Computed values

[r2SCAN meta-GGA] Sr2HfTiO6 (Pc): mean atomic volume = 12.8 Å³ per atom
[r²SCAN+D4] BiBr3 (C2/m): computed band gap = 3.10 eV
[r2SCAN meta-GGA] Cs2CdTcBr6 (Fm-3m): mean atomic volume = 34.1 Å³ per atom
[PBE force theorem] ScFe6Co6 (C2/m), transition: Curie: θ_CW (magnetic force theorem) = 1870 K, magnon bandwidth from the magnetic force theorem = 939 meV, magnon stiffness calculated with the force theorem = 571 meV Å²
[GGA-PBE] LiBH4 (Ama2): theoretical density = 0.70 g/cc, energy relative to competing phases = 20 meV/atom, E_coh = 3.14 eV atom⁻¹; vs lab value: LiBH4 (Pnma): density = 0.67 g/cm³
[r2SCAN meta-GGA] Na2Sr(O2)2 (I-42d): theoretical density = 3.20 g/cc, E_coh = 3.70 eV atom⁻¹
[r2SCAN meta-GGA] Ag2Bi2SeS3 (R-3m): magnetic moment per atom = 0.00 μB per atom
[GGA-PBEsol] FeV2S4 (C2/m): maximum local moment m_max = 0.91 μ_B, net magnetization = 0.00 T, Fermi-level spin polarization magnitude = 0.0 %, E(lowest non-FM order) − E(FM) = -19 meV per magnetic atom
[r²SCAN+rVV10] PbLu2Se4 (Cmmm): theoretical density = 7.85 g/cc, E_coh = 4.78 eV atom⁻¹, DOS at E_F = 0.119 per eV per atom; vs lab value: PbLu2Se4 (orthorhombic, Pnma): density = 7.8206 g/cm³ (calculated from X-ray cell)
[evGW0] CaSO4·2H2O (C2/c): computed band gap = 10.07 eV
[rev-vdW-DF2] KMgSb (P4/nmm): E_f = -0.63 eV atom⁻¹
[r²SCAN+rVV10] α-CdSO4: magnetic moment per atom = 0.00 μB per atom
[PET-MAD corrected by r²SCAN, by classical dynamics at 300 K] lambda-Ta2O5 (Pbam), temperature: 1200: linear expansion coefficient α at room temperature from MD with a DFT-corrected force field = 5.6 10⁻⁶/K
[HSE06 hybrid DFT] As2O5 (I213): magnetic moment per atom = 0.00 μB per atom
[r²SCAN+D3] PSF3 (Pnma): theoretical density = 2.15 g/cc
[r2SCAN meta-GGA] SrAgGe (P63/mmc): shear modulus μ = 24 GPa, Young's modulus E = 63 GPa
[r2SCAN meta-GGA] Ti3NiSi3 (C2/m): theoretical density = 4.81 g/cc, energy relative to competing phases = 28 meV/atom, E_coh = 5.47 eV atom⁻¹, DOS at E_F = 0.58 per eV per atom
[r²SCAN+D4] As2O3 (P21): theoretical density = 4.07 g/cc, energy relative to competing phases = 10 meV/atom; vs lab value: As2O3 (cubic, Fd-3m): density = 3.865 g/cm³
[r²SCAN+rVV10] Gd2NiSiI (P63mc) (remark: the magnetic order is undecided): magnetic moment per atom = 3.00 μB per atom
[r2SCAN meta-GGA] MgPdAu (Pnma): theoretical density = 11.18 g/cc, E_coh = 3.65 eV atom⁻¹, DOS at E_F = 0.31 per eV per atom
[r2SCAN meta-GGA] Ra2FeMoO6 (P-6m2): mean atomic volume = 14.8 Å³ per atom
[PBE0] CsNbF6 (R-3): computed band gap = 8.51 eV
[HSE06 hybrid DFT] AgMgGaTe3 (Cm): computed E_g (direct) = 1.05 eV
[r2SCAN meta-GGA] La2CuMnO6 (I4/m): E_f = -2.70 eV atom⁻¹